DFT results

With r²SCAN+rVV10, we obtain for the lanthanum zinc oxide La3ZnO [#63] an electrons per atom (filled shells, O 2p) of 4.7 and a band centre from the Fermi level (filled shells, O 2p) of -4.98 eV.

Calculations on C18H34MgN4O14 [#2] with r²SCAN+rVV10 yield an electrons per atom (filled shells, O 2p) of 4.9 and a band centre from the valence band top (filled shells, O 2p) of -3.81 eV.

With r²SCAN+rVV10, we obtain for the thallium strontium thorium chloride Tl2SrThCl8 [#47] an electrons per atom (filled shells, Cl 3p) of 5.5 and a band centre from the valence band top (filled shells, Cl 3p) of -2.24 eV.

With r²SCAN+U, we obtain for CsU(PO4)2 [#12] an electrons per atom (filled shells, Cs 5p) of 6.0, a band centre from the valence band top (filled shells, Cs 5p) of -5.51 eV, an electrons per atom (filled shells, U 6d) of 1.6, a band centre from the valence band top (filled shells, U 6d) of -4.42 eV, an electrons per atom (filled shells, U 5f) of 2.5 and a band centre from the valence band top (filled shells, U 5f) of -1.49 eV.

Calculations on C8H26Br6O4S4Te [#2] with r²SCAN+rVV10 yield an electrons per atom (filled shells, C 2p) of 3.4, a band centre from the valence band top (filled shells, C 2p) of -5.24 eV, an electrons per atom (filled shells, H 1s) of 0.6, a band centre from the valence band top (filled shells, H 1s) of -5.53 eV, an electrons per atom (filled shells, O 2p) of 4.8 and a band centre from the valence band top (filled shells, O 2p) of -3.94 eV.

With r²SCAN+rVV10, we obtain for the yttrium tin selenide Y5SnSe5 [#12] an electrons per atom (filled shells, Y 4d) of 1.9, an electrons per atom (filled shells, Sn 5s) of 1.3, a band centre from the Fermi level (filled shells, Sn 5s) of -7.81 eV, an electrons per atom (filled shells, Sn 5p) of 3.2, a band centre from the Fermi level (filled shells, Sn 5p) of -1.97 eV and an electrons per atom (filled shells, Se 4p) of 4.7.

With r²SCAN+rVV10, we obtain for K4Ac3PuS8 [R-3m] an electrons per atom (filled shells, K 3p) of 6.0, a band centre from the valence band top (filled shells, K 3p) of -13.79 eV, an electrons per atom (filled shells, Ac 6d) of 1.8, an electrons per atom (filled shells, Ac 5f) of 0.5, a band centre from the valence band top (filled shells, Ac 5f) of -2.99 eV and an electrons per atom (filled shells, Pu 6d) of 1.9.

With r²SCAN+U+rVV10, we obtain for CsKMnI4 [P21/m] an electrons per atom (filled shells, I 5p) of 5.6 and a band centre from the valence band top (filled shells, I 5p) of -1.25 eV.